Computed values

binary-encounter-Bethe (BEB) theory on G0W0 levels//ωB97X-D3(BJ) gives gaseous SiF(NMe2)2 (name: bis(dimethylamido)fluorosilicon) (remark: not checked against measurements) a total electron-impact ionization cross section at 50 eV of 19.6 Å², a total electron-impact ionization cross section at 70 eV of 21.0 Å², a total electron-impact ionization cross section at 100 eV of 20.5 Å², a total electron-impact ionization cross section at 200 eV of 16.5 Å², a total electron-impact ionization cross section at 500 eV of 9.75 Å² and a total electron-impact ionization cross section at 1000 eV of 5.93 Å².
binary-encounter-Bethe (BEB) theory on G0W0 levels//ωB97X-D3(BJ) gives gaseous Zn(dmae) (name: (2-dimethylaminoethoxo)zinc) (remark: not checked against measurements) a total electron-impact ionization cross section at 50 eV of 16.8 Å², a total electron-impact ionization cross section at 70 eV of 18.2 Å², a total electron-impact ionization cross section at 100 eV of 18.1 Å², a total electron-impact ionization cross section at 200 eV of 15.2 Å², a total electron-impact ionization cross section at 500 eV of 9.53 Å² and a total electron-impact ionization cross section at 1000 eV of 5.98 Å².
binary-encounter-Bethe (BEB) theory on G0W0 levels//ωB97X-D3(BJ) predicts that gaseous IrCp(CO)(NH3) (name: ammine(carbonyl)(cyclopentadienyl)iridium) (remark: not checked against measurements) has a total electron-impact ionization cross section at 50 eV of 27.0 Å², a total electron-impact ionization cross section at 70 eV of 28.1 Å², a total electron-impact ionization cross section at 100 eV of 27.1 Å², a total electron-impact ionization cross section at 200 eV of 21.5 Å², a total electron-impact ionization cross section at 500 eV of 12.6 Å² and a total electron-impact ionization cross section at 1000 eV of 7.65 Å².
binary-encounter-Bethe (BEB) theory on G0W0 levels//ωB97X-D3(BJ) predicts that gaseous AlMe(SH) (name: methyl(sulfanyl)aluminium) (remark: not checked against measurements) has a total electron-impact ionization cross section at 50 eV of 11.2 Å², a total electron-impact ionization cross section at 70 eV of 11.2 Å², a total electron-impact ionization cross section at 100 eV of 10.3 Å², a total electron-impact ionization cross section at 200 eV of 7.63 Å², a total electron-impact ionization cross section at 500 eV of 4.23 Å² and a total electron-impact ionization cross section at 1000 eV of 2.50 Å².
binary-encounter-Bethe (BEB) theory on G0W0 levels//ωB97X-D3(BJ) predicts that gaseous Ru(CO)(N2) (name: carbonyl(dinitrogen)ruthenium) (remark: not checked against measurements) has a total electron-impact ionization cross section at 50 eV of 12.9 Å², a total electron-impact ionization cross section at 70 eV of 13.7 Å², a total electron-impact ionization cross section at 100 eV of 13.5 Å², a total electron-impact ionization cross section at 200 eV of 11.1 Å², a total electron-impact ionization cross section at 500 eV of 6.75 Å² and a total electron-impact ionization cross section at 1000 eV of 4.15 Å².
binary-encounter-Bethe (BEB) theory on Hartree-Fock orbitals with an ωB97M-V threshold predicts that gaseous P(NHMe)3 (name: tris(methylamino)phosphine) (remark: not checked against measurements) has a total electron-impact ionization cross section at 50 eV of 17.6 Å², a total electron-impact ionization cross section at 70 eV of 18.7 Å², a total electron-impact ionization cross section at 100 eV of 18.2 Å², a total electron-impact ionization cross section at 200 eV of 14.5 Å², a total electron-impact ionization cross section at 500 eV of 8.50 Å² and a total electron-impact ionization cross section at 1000 eV of 5.15 Å².
binary-encounter-Bethe (BEB) theory on G0W0 levels//ωB97X-D3(BJ) predicts that gaseous P(NH2) (name: amidophosphorus) (remark: not checked against measurements; a ground state's spin is unsure) has a total electron-impact ionization cross section at 50 eV of 6.69 Å², a total electron-impact ionization cross section at 70 eV of 6.80 Å², a total electron-impact ionization cross section at 100 eV of 6.41 Å², a total electron-impact ionization cross section at 200 eV of 4.87 Å², a total electron-impact ionization cross section at 500 eV of 2.76 Å² and a total electron-impact ionization cross section at 1000 eV of 1.65 Å².
binary-encounter-Bethe (BEB) theory on G0W0 levels//ωB97X-D3(BJ) gives gaseous ZrCl(OMe)2 (name: chlorodimethoxozirconium) (remark: not checked against measurements) a total electron-impact ionization cross section at 50 eV of 17.2 Å², a total electron-impact ionization cross section at 70 eV of 18.2 Å², a total electron-impact ionization cross section at 100 eV of 17.8 Å², a total electron-impact ionization cross section at 200 eV of 14.2 Å², a total electron-impact ionization cross section at 500 eV of 8.43 Å² and a total electron-impact ionization cross section at 1000 eV of 5.12 Å².